{"compound": "Ti4Si3Ge", "space_group": "P2/m", "system": "-1% biaxial strain in the (100) plane", "method": "r2SCAN", "theoretical E_gap [eV]": 0.0}
{"compound": "Sn₂GeSiO₈", "space_group": "No. 5", "system": "+3% uniaxial strain along [100]", "method": "PBE+D3", "theoretical E_gap [eV]": 2.8}